r²SCAN predicts that Ba3Ir4In4 in I-43m has a magnitude of the Ir quadrupole coupling constant of 252 MHz and a highest Ir NQR frequency of 126 MHz. HSE06 gives tetragonal YPu4O10 in I4/m a calculated electronic band gap of 0.88 eV. r2SCAN + SOC gives FeAuO3 in C2/m a Fe orbital moment for magnetization along the b axis of 0.031 μ_B and a m_orb(Fe) for M ∥ [0.20 0 1] of 0.022 μ_B. r2SCAN with HSE06 band edges predicts that interstitial O in CsTa3O6(SeO3)2 in P-3m1 (in the growth that favours it most) (remark: further charges may be stable) has an energy of formation for net charge -2 with the electron chemical potential at the VBM of 6.51 eV. r2SCAN+rVV10 predicts that rhombohedral ordered Hg0.5Zn0.5Se0.5S0.5 in R3m has a phonon free energy F_ph(200 K) of -6 meV/atom. r²SCAN predicts that monoclinic Ba8IrPt2Ag in P2/m has a zz component of the Ir electric-field-gradient tensor in its principal axis system of -2.00 ×10²¹ V/m², an EFG asymmetry parameter η at the Ir site of 0.67, a magnitude of the Ir quadrupole coupling constant of 39.5 MHz, a highest Ir NQR frequency of 21.2 MHz, a zz component of the Pt electric-field-gradient tensor in its principal axis system of -5.66 ×10²¹ V/m² and an EFG asymmetry parameter η at the Pt site of 0.95. r2SCAN + SOC gives monoclinic FeCo2Pt6 in C2/m a magnetocrystalline anisotropy constant of 4.08 MJ/m³, a magnetic anisotropy energy (MAE) of 1.1 meV per magnetic atom, a μ₀H_K of 12 T, a magnetic hardness parameter √(K/(μ₀M_s²)) of 2.63 and a theoretical (BH)_max of 148 kJ/m³. r2SCAN + SOC predicts that tetragonal YFe4As2 in P42/mnm has a magnetocrystalline anisotropy constant of -0.28 MJ/m³ and a magnetic anisotropy energy (MAE) of -0.047 meV per magnetic atom. HSE06 + SOC gives free holes in orthorhombic CaB2O4 in Pbcn a S (900 K, doping 1e+18 cm⁻³) of 825 uV/K, a S (900 K, doping 1e+19 cm⁻³) of 626 uV/K, a S (900 K, doping 1e+20 cm⁻³) of 428 uV/K and a S (900 K, doping 1e+21 cm⁻³) of 236 uV/K. r2SCAN shifted to the HSE06 gap gives orthorhombic La2MnN3 in Immm an E_onset (direct absorption, α = 10/μm) of 1.23 eV. r²SCAN gives monoclinic Rb2CuV2O4(PO4)2 in P21/c a square root of the a-axis mean-square displacement of O at 298 K of 0.121 angstrom, an O rms displacement from equilibrium along b, ⟨u_b²⟩^(1/2), at 298 K of 0.115 angstrom and an rms displacement of O along c at 298 K of 0.129 angstrom. r2SCAN + SOC predicts that monoclinic Co2Pd3Pt in C2/m has an orbital moment μ_L of Pt with magnetisation parallel to [1 0 −2] of 0.121 μ_B. r2SCAN+rVV10 with HSE06 band edges gives P-6m2 WN(10-12) on Pm-3m KMgH3(100) (remark: this method failed a lab check: a barrier's change between two metals on one substrate) an electron injection barrier of 1.28 eV and a hole injection barrier of 2.34 eV. r2SCAN+rVV10 predicts that Ir-193 Mossbauer data on monoclinic Nb2IrSe6 in C2/m has a Mössbauer quadrupole splitting of iridium of 1.35 mm/s, a zz component of the Ir electric-field-gradient tensor in its principal axis system of 8.32 ×10²¹ V/m² and an EFG asymmetry parameter η at the Ir site of 0.57. r2SCAN with HSE06 band edges predicts that a manganese-on-zinc substitution in orthorhombic ZnInGaO4 in Cmcm (under the most favorable growth conditions for the defect) has a formation energy with the Fermi level at midgap of -0.01 eV. r2SCAN + SOC gives tetragonal TiFe2Ni in P4/mmm a magnetocrystalline anisotropy constant of -0.26 MJ/m³ and a magnetic anisotropy energy (MAE) of -0.040 meV per magnetic atom. r2SCAN + SOC gives tetragonal MnPt5Ge in P4/mmm a Mn orbital magnetic moment (spin quantization axis along c) of 0.032 μ_B, a Ge orbital magnetic moment (spin quantization axis along c) of -0.002 μ_B, an orbital moment μ_L of Mn with magnetisation parallel to [110] of 0.031 μ_B and an orbital moment μ_L of Ge with magnetisation parallel to [110] of 0.000 μ_B. r²SCAN predicts that hexagonal Sc3FeGa3Ge2 in P-62m (remark: The state that began with all its spins parallel has lost its moments, and lies 54 meV per spin above this order in r2SCAN, which is far less than parallel spins do in the model. So its spins don't follow the model, and none of these values can be relied on) has a mean spins by Hirshfeld partitioning (Fe) of 1.56 μB. r2SCAN + SOC predicts that tetragonal Ni15RhGe4 in P4/mmm has a Rh orbital magnetic moment (spin quantization axis along c) of 0.069 μ_B and an orbital magnetic moment of rhodium with spins along the a axis of 0.091 μ_B. r²SCAN predicts that tetragonal Ir2ZnGe in P4/mmm has a zz component of the Ir electric-field-gradient tensor in its principal axis system of -11.8 ×10²¹ V/m², an EFG asymmetry parameter η at the Ir site of 0.13, a magnitude of the Ir quadrupole coupling constant of 233 MHz and a highest Ir NQR frequency of 117 MHz. r²SCAN gives orthorhombic Ca2NiAu in Amm2 a magnitude of the Au quadrupole coupling constant of 225 MHz and a highest Au NQR frequency of 121 MHz. r2SCAN+rVV10 shifted to the HSE06 gap gives orthorhombic CsCoScTe3 in Cmcm an α_dir(589 nm) of 15 per μm and an ideal PCE at 0.5 μm absorber thickness (direct transitions only) of 27.4 %. r2SCAN with HSE06 band edges gives a magnesium-on-gallium substitution in monoclinic GaAlO3 (under the most favorable growth conditions for the defect) (remark: further charges may be stable) a formation energy with the Fermi level at midgap of 1.23 eV. r2SCAN+rVV10 predicts that rhombohedral Cs2Ag2HgCl6 in R-3m has a zz component of the Hg electric-field-gradient tensor in its principal axis system of -3.28 ×10²¹ V/m², an EFG asymmetry parameter η at the Hg site of 0.00, a magnitude of the Hg quadrupole coupling constant of 30.7 MHz and a highest Hg NQR frequency of 15.3 MHz.